{"formula": "α-Al2O3(0001) slab with O exchanged for 2 Cl at a density of 2.9 per nm², starting from the clean surface", "case": "recoil ejection of AlCl from the surface, kick along the outward normal to the group fragment of 1 Al and 1 Cl as a whole with ligands that it shared with its neighbours, which has 3 Al-O and 1 Cl-Al bonds to the surface and whose Al lies 2.31 Å below the highest atom, 1.37 nm² cell at 0 K", "xc": "r2SCAN meta-GGA", "average net atomic charge (Bader) per O atom bonded to it before the recoil is applied [e]": -1.66}